Simulation summary

With r2SCAN, we obtain for 8H-silicon carbide a pressure coefficient of the highest-frequency mode of 4.5 cm-1/GPa, a mode gamma of the highest-energy phonon of 1.07, a smallest Gruneisen parameter of phonon modes at 50 cm-1 and above of -0.04 and a bulk modulus of 228 GPa. Measurements on SiC (β (cubic), F-43m) find a bulk modulus of 224 GPa.
With r²SCAN+U, we obtain for trigonal ZnMnAsO6 [P-31c, no. 163] an rms vibrational amplitude of zinc along a single axis at T = 298 K of 0.087 Å, an rms vibrational amplitude of manganese along a single axis at T = 298 K of 0.065 Å, an rms vibrational amplitude of arsenic along a single axis at T = 298 K of 0.068 Å and an rms vibrational amplitude of oxygen along a single axis at T = 298 K of 0.078 Å.
With r2SCAN, we obtain for YbBi2O4Br [P4/mmm] (at 600 K) a median group velocity of heat-carrying phonons along the direction of highest thermal conductivity of 2.0 km s⁻¹ and a median τ of heat-carrying phonons along the κ_max direction of 5.9 ps.
With r2SCAN, we obtain for La2Ti2O7 [P21] (at 300 K) a frequency at 50% cumulative lattice thermal conductivity of 57 1/cm and a frequency at 90% cumulative lattice thermal conductivity of 259 1/cm.
Calculations on triclinic GaPO3Se [P1, no. 1] with r2SCAN (remark: signs depend on the cell's orientation) yield an electrooptic constant r61 of -0.88 pm/V, an electrooptic constant r41 of -0.64 pm/V, an electrooptic constant r42 of -0.49 pm/V, an electrooptic constant r52 of -0.49 pm/V, an electrooptic constant r22 of 0.44 pm/V and an electrooptic constant r11 of 0.40 pm/V.
Calculations on A15 Nb3Pt (temp. 300 K) with r2SCAN yield a cubic-to-harmonic force ratio in percent at classical thermal displacements of 12, a percentage of the inverse lifetime of heat-carrying phonons due to four-phonon collisions of 5 and a percentage of lattice thermal conductivity from wave-like tunnelling of 3.
With r2SCAN, we obtain for monoclinic HfTa5C5 [C2/m, no. 12] a closest Ta–C contact distance of 2.14 Å and a closest Hf–C contact distance of 2.24 Å.
With r2SCAN, we obtain for hexagonal La3UO6Cl3 [P63/m, no. 176] (temp. 600 K) a lattice thermal conductivity along the a axis within a single 100 nm grain of 0.72 W/m-K, a single-grain lattice thermal conductivity κl (b axis, 100 nm grain) of 0.72 W/m-K and a lattice thermal conductivity along the c axis within a single 100 nm grain of 1.6 W/m-K.
Calculations on orthorhombic CaMo2O4 [Pmmn, no. 59] (temp. 600 K) with r²SCAN+U yield a median group velocity of heat-carrying phonons along the direction of highest thermal conductivity of 2.8 km s⁻¹ and a median τ of heat-carrying phonons along the κ_max direction of 5.0 ps.
With r²SCAN + SOC, we obtain for Ba2ZrS4 [I4/mmm] (remark: The undoped crystal's own electrons and holes change the coefficient by 10 μV/K or more up to 10¹⁹ per cm³ at 900 K, and the second set's often at heavier doping and lower temperature too. Those values, of which some even have their sign reversed, hang on the gap, and on giving electrons and holes the same relaxation time. r2SCAN usually makes a gap too narrow. HSE06 gives these bands a gap of 1.35 eV) a S_undoped(600 K) with DOS scattering of -785 μV/K and a S_undoped(900 K) with DOS scattering of -542 μV/K.
With HSE06 + SOC, we obtain for holes in LaTiAsO2 [Cmcm] a thermoelectric power (TEP) at 600 K with doping of 1e+18 per cubic centimetre of -12 μV/K, a thermoelectric power (TEP) at 600 K with doping of 1e+19 per cubic centimetre of 63 μV/K and a thermoelectric power (TEP) at 600 K with doping of 1e+20 per cubic centimetre of 78 μV/K.
With r2SCAN, we obtain for monoclinic Ca2CuRh3O8 [Cm, no. 8] (temp. 300 K) a 50% quantile of the κL-weighted phonon frequency distribution for a 100 nm grain size of 78 1/cm and a 90% quantile of the κL-weighted phonon frequency distribution for a 100 nm grain size of 220 1/cm.